Simulation summary

According to G0W0@ωB97X-D3(BJ)//ωB97X-D3(BJ), gaseous WCl5(NHMe2) (name: pentachloro(dimethylamine)tungsten) (remark: not checked against measurements) has a negative of the energy of occupied level 25 relative to vacuum, counted from the highest, degenerate levels grouped of 24.7 eV, a negative of the energy of occupied level 26 relative to vacuum, counted from the highest, degenerate levels grouped of 25.4 eV and a negative of the energy of occupied level 27 relative to vacuum, counted from the highest, degenerate levels grouped of 30.0 eV. At the r2SCAN+rVV10 level, Pt_3 on hydroxylated monoclinic HfO2(-111), terminal OH density 2.3 nm⁻², bridging OH density 2.3 nm⁻² (most stable flat-lying geometry) shows a minimum Pt–Pt distance within the cluster of 2.48 angstrom, a shortest distance to a surface O atom of 2.09 angstrom, a net Bader charge of the cluster of -0.17 e, a net Hirshfeld spin moment of the cluster of 0.0 Bohr magnetons and a metal–support adhesion energy of the whole cluster, with the free cluster held in its adsorbed shape (positive if bound) of 4.71 eV.